We ran r2SCAN+SOC on AlGaB$_2$Sb$_3$As (Pm, #6) and found that its energy relative to the composition-weighted average of AlB$_3$Sb$_3$As and AlGa$_3$Sb$_3$As in their Pm forms is 28.34 meV/atom.